## Sc3C in R-3c
HSE results
remark: doubtful: it includes the strain energy of another functional's geometry
formation energy from the elements: -0.34 eV atom⁻¹